Calculated properties

Crystal  Symmetry  System  Method  Remark  Result
(0001) Li1 Mg1 Zr1 surface  P-3m1  -  the study of adsorption in HSE06 (starting from r²SCAN's structures)  -  hydrogen adsorption energy calculated with the HSE06 hybrid functional -0.77 eV; sulfur adsorption energy calculated with the HSE06 hybrid functional -2.47 eV; E_ads(H) − E_ads(S) (HSE06) 1.69 eV
CuInSnS4  P4322  (110) surface, slab: large  the study of adsorption in HSE06 (starting from r²SCAN+rVV10's structures)  -  hydrogen adsorption energy calculated with the HSE06 hybrid functional 0.28 eV
(0001) Al1 Ge2 Rh2 surface  P-3m1  -  the study of adsorption in HSE06 (starting from r²SCAN's structures)  -  hydrogen adsorption energy calculated with the HSE06 hybrid functional 0.151 eV; energy of adsorption of CO from the Heyd–Scuseria–Ernzerhof (HSE06) functional -0.81 eV; ΔE_ads(H) − ΔE_ads(CO) (HSE06) 0.96 eV
(010) Mg1 O4 Zn3 surface  Cm  -  the study of adsorption in HSE06 (starting from r²SCAN's structures)  at this coverage  hydrogen adsorption energy calculated with the HSE06 hybrid functional 0.58 eV
(001) S3 Sb1 Sc1 surface  P21/m  -  the study of adsorption in HSE06 (starting from r²SCAN+rVV10's structures)  -  hydrogen adsorption energy calculated with the HSE06 hybrid functional 1.02 eV
(310) Ga2 In1 N3 surface  Cmc21  -  the study of adsorption in HSE06 (starting from r²SCAN's structures)  -  hydrogen adsorption energy calculated with the HSE06 hybrid functional -1.37 eV
(110) Au3 Cs1 Si2 surface  Pmmn  -  the study of adsorption in HSE06 (starting from r²SCAN's structures)  -  hydrogen adsorption energy calculated with the HSE06 hybrid functional -0.381 eV
(001) Ga2 Sn1 Ta5 surface  Fmmm  -  the study of adsorption in HSE06 (starting from r²SCAN's structures)  -  hydrogen adsorption energy calculated with the HSE06 hybrid functional -1.15 eV; energy of adsorption of OH from the Heyd–Scuseria–Ernzerhof (HSE06) functional -1.893 eV; ΔE_ads(H) − ΔE_ads(OH) (HSE06) 0.74 eV